bimolecular gas-phase exchange Al(C$_{2}$H$_{5}$)$_{3}$ + Si$_{2}$H$_{6}$ → AlH(C$_{2}$H$_{5}$)$_{2}$ + CH$_{3}$CH$_{2}$SiH$_{2}$SiH$_{3}$
functional: ωB97M-V//ωB97X-D3(BJ)
remark: not checked against measurements
Δ$_{r}$H(298 K): -2.8 kJ/mol
reaction Gibbs energy Δ$_{r}$G at 100 °C and 1 bar: -12.2 kJ/mol
reaction Gibbs energy Δ$_{r}$G at 200 °C and 1 bar: -15.0 kJ/mol
reaction Gibbs energy Δ$_{r}$G at 300 °C and 1 bar: -17.7 kJ/mol
reaction Gibbs energy Δ$_{r}$G at 400 °C and 1 bar: -20.5 kJ/mol

wurtzite AlN with Zn on 8.33% of the cation sites and O on 8.33% of the anion sites, stress-free, one quasi-random Al44Zn4N44O4 cell, lowest unconstrained path found for polarization reversal in 48 formula units
functional: HSE06 on r2SCAN+rVV10 geometries
remark: not checked against measurements
polarisation switching barrier: 85.4 meV per formula unit

Ir in Fm-3m, free-standing 0.68 nm thick (110) film, 5 atomic layers, with 9.5 F atoms/nm² adsorbed in an ordered layer on the top face, 300 K, current along [1-10], by projection on atomic spheres
functional: r2SCAN
remark: magnetic here, unlike the bulk, perhaps spuriously; functionals differ widely on its moments
fraction of the ballistic conductance carried by the adsorbed F atoms: 2.3 %
layer-resolved ballistic conductance fraction (layer 1 from the top): 20.6 %
layer-resolved ballistic conductance fraction (layer 2 from the top): 18.5 %
layer-resolved ballistic conductance fraction (layer 3 from the top): 16.3 %
layer-resolved ballistic conductance fraction (layer 4 from the top): 18.8 %
layer-resolved ballistic conductance fraction (layer 5 from the top): 23.4 %

second intermediate in the aqueous cleavage of the Si-O bond of Si(CH3)(OH)2-OH (a cluster model of a low-k organosilicate) by HF with H3O⁺, 3 further explicit waters, etchant at 1 mol/L, its parts already together, associative path; at this point: adduct
functional: ωB97M-V/SMD//B3LYP-D4
Si(central)–O(leaving) Wiberg index: 0.34
intrinsic atomic orbital (IAO) charge on the Si center: 1.84 e
leaving-oxygen IAO charge: -0.71 e
Wiberg bond order of the new Si–F bond: 0.51

AlN in P63mc, ordered alloy with Y on 1 of 2 Al sites, wurtzite structure, neutral AlYN2 cell of symmetry P3m1, Y fills whole (0001) planes
functional: PBEsol
mean lattice parameter ⟨a⟩ (host-cell basis): 3.461 Å
c$_{avg}$ (host-cell basis): 5.435 Å

surface-bound Si atom on a slab of RhAl(110) with Al and Rh in the top layer, 1.3 Si atoms/nm², most stable site
functional: r2SCAN+rVV10 on rescaled rev-vdW-DF2 geometries
remark: the same calculation in rev-vdW-DF2 missed its lab check on pure metals
adsorption energy (Si taken from solid Si, negative if exothermic): -0.06 eV

monoclinic HfO$_{2}$ in P2$_{1}$/c, Sn–vacancy defect pair (Sn$_{\mathrm{Hf}}$–Va$_{\mathrm{O}}$), charge +2, on the O site with 3 Hf at 2.04 to 2.14 Å, atom: Hf with 6 O at 2.03 to 2.19 Å, 2.3 Å from the defect
functional: PBEsol ΔSCF on r2SCAN geometries
remark: such values missed their lab check, which had only other elements; the frozen core may make Hf's shifts 10 to 20% too large
binding-energy shift of the Hf 4f photoemission peak from its position in the defect-free material: 0.60 eV

fluorine-doped silicate glass (SiOF) with 7 at% F (Si$_{36}$F$_{8}$O$_{68}$ supercell), reaction Si-F + NH3 → Si-NH2 + HF of one molecule with one Si-F bond, at one 1.58 Å bond picked for a low transition state, with the attacked Si bonded to F at 1.58, O at 1.60, O at 1.61 and O at 1.62 Å, and the leaving F to Si at 1.58 Å, the 1st of 2 such
functional: rev-vdW-DF2 on r2SCAN+rVV10 geometries
remark: barely checked against measurements; the glass is a bond-switching model; other bonds change too; probably about 0.2 eV too low, to judge by coupled cluster on molecules; the highest of 2 saddles
E$_{TS}$ (vs. free gas + empty glass): 0.40 eV
reaction barrier measured from the molecule's most stable state beside the bond: 0.53 eV

Mg-doped m-Hf$_{0.5}$Zr$_{0.5}$O$_{2}$ (P21/c), 3.12 cat% Mg, with 1.56% compensating O vacancies, clamped to the polar phase's (001) plane at -3% biaxial strain, in its own lowest orientation, one quasi-random Zr16Hf15MgO63 cell
functional: LDA
remark: not checked against measurements
minimum pseudocubic lattice parameter: 4.846 Å
intermediate pseudocubic lattice constant: 5.032 Å
long-axis lattice parameter of the pseudocubic cell: 5.354 Å

4H-SiC in P6$_{3}$mc, Ti–vacancy defect pair (Ti$_{\mathrm{Si}}$–Va$_{\mathrm{C}}$), 4H polytype, charge -1, spin 1/2, on the hexagonal site of C and the quasi-cubic site of Si, about Cs symmetry, nucleus: Ti with 3 C at 2.07 to 2.19 Å and 1 Si at 2.63 Å, part of the defect and with the most spin
functional: DD-PBE0 on HSE06 geometries
remark: not checked against measurements
nuclear quadrupole coupling constant C$_{Q}$ of ⁴⁷Ti: -5.40 MHz

gaseous MoCl5⁺, singlet, cation of: molybdenum pentachloride
functional: ωB97X-D3(BJ)
shortest distance from the central molybdenum atom to a ligand chlorine atom: 2.174 Å
longest Mo–Cl distance from the central atom to a ligand: 2.219 Å
minimum Cl-Mo-Cl angle: 90 degrees
max. bond angle Cl-Mo-Cl: 180 degrees

fluorite-type CoSi2 in Fm-3m, Re on Co's site
functional: r2SCAN
remark: not checked against measurements
relaxation volume ΔV$_{rel}$: 9.5 Å3
(dE_f/dε_∥)_min over orientations, (001) biaxial strain, tension positive: -205 meV/%
(dE_f/dε_∥)_max over orientations, (001) biaxial strain, tension positive: -37 meV/%
strain sensitivity of the defect formation energy under [100] uniaxial tensile stress, signed minimum over orientations: -64 meV/%
highest slope of formation energy vs. tensile strain among defect orientations, uniaxial stress along [100]: 41 meV/%